WC run on MgLaCuGa2 (space group I-4m2), (100) surface, 6.4 Å film finished: work function Φ = 3.1 eV